{"compound": "CoNiO2", "space_group": "R-3m", "system": "+0.75% uniaxial strain along [0001]", "method": "LDA", "near-Fermi-level density of states (DOS, window half-width ≈ 0.2 eV) [states/eV per atom]": 0.624, "Fermi-surface average of vF [10⁵ m/s]": 1.499, "spin polarisation in the vicinity of the Fermi level [%]": -89.84, "maximum local spin moment [μB]": 2.217}
{"compound": "ScBP2", "space_group": "Amm2, no. 38", "method": "WC", "near-Fermi-level density of states (DOS, window half-width ≈ 0.4 eV) [states/eV per atom]": 0.220}
{"compound": "ZnZrO2Br2", "space_group": "P4mm, no. 99", "method": "PBE+D3(BJ)", "electron effective mass [m₀]": 0.43}
{"compound": "Mg2AsBr", "space_group": "R-3m, no. 166", "system": "(10-10) plane strained biaxially by -0.5%", "method": "LDA", "remark": "doubtful: the cell isn't fully relaxed", "strain-induced change in total energy [meV per atom]": 0.453, "⟨σ∥⟩ (tension positive) [GPa]": -0.540}
{"compound": "Bi2Te2Se", "system": "2D form, biaxial in-plane strain ε = +2.4%", "method": "PBE+D3", "conduction band minimum below the vacuum level [eV]": 4.94}
{"compound": "AgAlOSe", "space_group": "Pmm2, no. 25", "system": "at 2 GPa", "method": "PBE+D3(BJ)", "longest Ag–X distance (X = first-shell neighbor) [Å]": 2.901, "ΔV/V [%]": -13.58}
{"compound": "Ti3GaN4", "space_group": "Pm-3m, no. 221", "method": "GFN1-xTB (tight binding)", "average volume per atom [Å³/atom]": 8.7}
{"compound": "Fe2CoNi", "space_group": "P4/mmm", "method": "PBE", "remark": "doubtful", "spin polarisation in the vicinity of the Fermi level [%]": -68.79}
{"compound": "γ-vanadium dihydride", "space_group": "Fm-3m, no. 225", "method": "MACE-MPA-0 (machine-learned potential)", "lowest ω_opt(Γ) (< 0 if imaginary) [cm^-1]": 1163}
{"compound": "CrSbO2F2", "space_group": "C2/c, no. 15", "method": "PBE+U", "average volume per atom [Å³/atom]": 13.7}
{"compound": "Ni3Al2", "space_group": "P4/mmm, no. 123", "system": "(001) plane strained biaxially by +0.75%", "method": "PBEsol", "net spin moment [Bohr magnetons per atom]": 0.02}
{"compound": "B2 cobalt aluminide", "system": "+3% uniaxial deformation along [111]", "method": "PBEsol", "remark": "without LO-TO splitting", "top zone-centre optical mode [cm^-1]": 346}